Crystal  Symmetry  System  Method  Result
wurtzite GaN  P63mc  Sc on Ga's site next to a vacancy of N, charge +2, spin 1/2, about Cs symmetry, nucleus: Ga with 3 N at 1.88 to 1.90 Å, 3.34 Å from the atom with the most spin, mean of 2 alike  DD-PBE0 on HSE06 geometries  CQ(⁶⁹Ga) 82.8 MHz; ∫(ρ↑ − ρ↓) dV over the atom's Voronoi cell 0.158 electrons
zinc-blende boron monophosphide  -  H at the P position (HP), charge state -1, 1 unpaired electron, off-center H  r²SCAN  off-centre shift of hydrogen relative to the lattice site 0.85 Å